Sc4HfCd [P4/mmm, no. 123] by rev-vdW-DF2 → electronic density of states near the Fermi level (within about 0.2 eV) 1.511 states/eV per atom
Mg6Se5O [P31m] by PBEsol → relative permittivity εr (electronic contribution, averaged over directions) 4.858, κl,avg (300 K) 5.022 W/m·K, 300 K lattice thermal conductivity (LTC) transverse to the c axis 4.851 W/m·K, c-axis lattice thermal conductivity at 300 K 5.363 W/m·K, isotopically pure lattice thermal conductivity κ_pure at 300 K, averaged over x, y and z 5.184 W/m·K, long-wavelength refractive index n∞ averaged over polarisation directions 2.204